Computed values

## Al0.75Sc0.25N:O in the held-flat layered hexagonal structure, O on 6.25% of anion sites, compensating cation vacancies on 2.08% of cation sites, clamped to the wurtzite phase's (0001) plane at -1% biaxial strain, one quasi-random Al35Sc12N45O3 cell
r2SCAN+rVV10 results
mean Bader charge on Al atoms: 2.52 e
mean Bader charge on Sc atoms: 1.86 e
mean Bader charge on N atoms: -2.35 e
mean Bader charge on O atoms: -1.60 e